DFT results

compound  case  functional  remark  longest intra-adsorbate Si-H bond length [angstrom]
SiH3N(CH3)2 adsorbed on Si-terminated NiSi2(111) precovered with 15.6 Ni per nm²  1.15 nm² cell  rev-vdW-DF2  -  1.77
SiH3N(CH3)2 on Co/Si-terminated CoSi(100) with 0.6 iPr-dad nm⁻² preadsorbed  1.56 nm² cell, iPr-dad: 1,4-diisopropyl-1,4-diazabutadiene  rev-vdW-DF2  it may split as it lands  1.81